Calculated properties

According to DFT (r2SCAN), InLa7 (#225) has a spectral reflectance R(λ) at 450 nm of 70 %, a spectral reflectance R(λ) at 550 nm of 76 %, a spectral reflectance R(λ) at 633 nm of 73 % and a spectral reflectance R(λ) at 650 nm of 72 %.